* orthorhombic La$_2$Cd$_2$Ge in Cmcm, No. 63, uniaxial strain ε = -0.75% along [100]: DFT-r2SCAN atomic volume 28.3 Å³ per atom
* MgScZr in I4mm: MS0 E$_f$ -0.05 eV atom⁻¹
* hexagonal PtAu$_5$ in P$\bar{6}$2m, No. 189, -3% uniaxial deformation along [1$\bar{1}$00], cell otherwise fixed: DFT-PBEsol (remark: doubtful) E$_{strained}$ − E$_{unstrained}$ 14.63 meV atom⁻¹
* Mn7Pd9 in I4/mmm, at 9 GPa: DFT-r2SCAN (remark: not the ground state) net magnetization 2.01 μB/atom